Q: What does LDA on r2SCAN+rVV10 geometries give for a ferroelectric o-phase (Pca21) Hf0.5Zr0.5O2 (001) layer between two grounded N-terminated TiN (111) contacts (8 cation monolayers, ordered alloy, rock-salt TiN coherently strained to the film, ideal abrupt single-domain model, polarization with respect to cubic fluorite (Fm-3m), O-deficient top interface with 1/2 O missing per outermost cation, P away from the top interface) (remark: not checked against measurements; an electrode reconstructed in the reference capacitor; includes any change in the interface's reconstruction)?
A: The energy change from the stoichiometric interface (relative to O2 at 0 K, uncorrected) is 1.45 eV per O removed.

Q: What does PBEsol on r2SCAN+rVV10 geometries give for a ferroelectric o-phase (Pca21) Hf0.5Zr0.5O2 (001) layer between two grounded O-terminated IrO2 (100) contacts (8 cation planes thick, ordered alloy, rutile IrO2 strained to fit the film, abrupt single-domain model, polarization counted from cubic fluorite, with 1 O removed for each outermost cation at its top interface, polarized away from the top interface) (remark: not checked against measurements; an electrode reconstructed; the reference film became distorted at an interface; includes any change in the interface's reconstruction)?
A: The energy change from the stoichiometric interface (relative to O2 at 0 K, uncorrected) is 3.00 eV per O removed.

Task: estimate the r2SCAN+rVV10 result for a ferroelectric o-phase (Pca21) ZrO2 (001) layer between two grounded Ti-terminated TiN (111) contacts (8 cation planes thick, rock-salt TiN strained to fit the film, abrupt single-domain model, polarization counted from cubic fluorite, with 1 O removed for each outermost cation at its top interface, polarized away from the top interface) (remark: not checked against measurements; includes any change in the interface's reconstruction).
Answer: energy change from the stoichiometric interface (relative to O2 at 0 K, uncorrected) 5.69 eV per O removed